PET-OMAD-S (machine-learned potential) run on Al₃NPAs (space group P3m1, No. 156), uniaxial [11̄00] strain of +2% finished: volume = 17.6 Å³/atom
PBEsol run on Ag₄S₃O₃ (space group P1, No. 1), biaxial ε∥ = -2%, (100) plane (remark: without LO-TO splitting) finished: top optical phonon = 529 cm-1
r2SCAN run on CaRhCoP2 (space group I-4m2) finished: volume = 15.0 Å³/atom
HSE06 run on YNi₂GeSb (space group I4mm, No. 107) (remark: without LO-TO splitting) finished: top optical phonon = 262 cm-1
r2SCAN run on Pb₃Zn₂SeTe₄ (space group R3m, No. 160) (remark: doubtful: it includes the strain energy of another functional's geometry) finished: energy of formation = -0.39 eV/atom
r2SCAN run on In2AlAs2Sb (space group P3m1) finished: lowest optical phonon at the zone centre (negative if imaginary) = 37.25 cm⁻¹
MACE-MPA-0+D3(BJ) (machine-learned potential) run on Sr3PbS (space group Pm-3m) finished: volume = 35.4 Å³/atom
MS-B86bl run on BaCuInSi₂ (space group I4̄m2, No. 119) finished: theoretical band gap = 0.00 eV
HSE06 run on ScAuSn (space group P6₃mc, No. 186) finished: theoretical band gap = 0.00 eV
HSE06 run on BeHg₂Zn₂Se₅ (space group I4̄m2, No. 119), uniaxial [100] strain of -1.2% finished: lattice constant c = 29.73 Å, density = 6.480 g/cm³, mean distance to the nearest neighbour = 2.450 Å, shortest distance from Zn to its first shell of neighbours = 2.455 Å, longest distance from Zn to its first shell of neighbours = 2.470 Å, mean transverse strain = 0.347 %
LDA run on HfNb₂TaN₄ (space group P3m1, No. 156), using the HfNb₂VN₄ cell parameters finished: density of states within about 0.2 eV of the Fermi level = 0.178 states/eV per atom
r2SCAN run on ordered Mg₀.₇₅Cd₀.₂₅O (space group Cmmm, No. 65) (remark: without LO-TO splitting) finished: top optical phonon = 594 cm-1